Computed values

Formula & System & Method & Remark & Result \\
\hline
decomposition of adsorbed CCCHCHCHCC to adsorbed CCHCHCHCC and adsorbed atomic carbon on the Rh(100) surface & - & harmonic transition-state theory on optB88-vdW//rev-vdW-DF2 & the same calculation in rev-vdW-DF2 missed its lab check on barriers; the barrier may be far too high, as the path may not begin at the reactant's lowest pose & log10 of the forward rate constant in s⁻¹ at 200 °C -1.0; log10 of the forward rate constant in s⁻¹ at 300 °C 1.6; log10 of the forward rate constant in s⁻¹ at 400 °C 3.5; common logarithm of the rate constant of the back reaction in s⁻¹ per site, at 300 °C and unit coverages -3.7 \\
reaction Ru(chd)(CO)3* → Ru(chd)(CO)2* + CO* on Ru(10-15) precovered with 1.2 chd per nm² & 1.69 nm² cell, chd: 1,3-cyclohexadiene & harmonic transition-state theory on optB88-vdW//rev-vdW-DF2 & the same calculation in rev-vdW-DF2 missed its lab check on clean surfaces' barriers; an adsorbed state may be short-lived; may be too fast, as any rise to the separated fragments isn't counted & log10 of the forward rate constant in s⁻¹ at 200 °C 8.6; log10 of the forward rate constant in s⁻¹ at 300 °C 9.2; log10 of the forward rate constant in s⁻¹ at 400 °C 9.5 \\
reaction IrO(Cp)* → IrO* + (Cp)* on Ir(100) & - & harmonic transition-state theory on optB88-vdW//rev-vdW-DF2 & the same calculation in rev-vdW-DF2 missed its lab check on barriers; an adsorbate's ring lies on the surface, and has nearly left its metal & log10 of the forward rate constant in s⁻¹ at 200 °C 10.0; log10 of the forward rate constant in s⁻¹ at 300 °C 10.6; log10 of the forward rate constant in s⁻¹ at 400 °C 10.9 \\
Mo(acac)3* → Mo(acac)2* + acac* on Si-precovered Mo(110) (11.4 Si/nm²) & 1.75 nm² cell, acac: acetylacetonate & harmonic transition-state theory on rev-vdW-DF2 & this method missed its lab check on clean surfaces' barriers; the barrier may be far too high, as the path may not begin at the reactant's lowest pose; the path may rise further; only an estimate, as no saddle converged; may be too fast, as any rise to the separated fragments isn't counted & log10 of the forward rate constant in s⁻¹ at 200 °C 0.2; log10 of the forward rate constant in s⁻¹ at 300 °C 2.5; log10 of the forward rate constant in s⁻¹ at 400 °C 4.2; log₁₀ of the surface reaction probability per collision from the gas phase at 300 °C -5.1 \\